Task: estimate the DFT (r2SCAN) result for a Ga atom (bonded to 5 O; 3.55 Å from the defect) at an O vacancy holding two H (charge +2; as one H on metal and a hydroxyl; the missing O was bonded to 1 In, 1 Ga and 2 Zn; nearest metals Ga at 1.8 Å, In at 2.1 Å, Zn at 2.4 Å, Zn at 2.5 Å and In at 3.5 Å) in amorphous InGaZnO4 (cooled at 270 K/ps) (remark: not checked against measurements; a learned potential made the glass; without the cell's charged background, about 0.2 eV higher per unit of positive charge; with the core hole its sign may differ).
Answer: initial-state Ga 1s binding-energy shift (relative to its element's mean in the defect-free film) 0.66 eV and initial-state Ga 1s binding-energy shift (relative to the same atom without the defect) 0.07 eV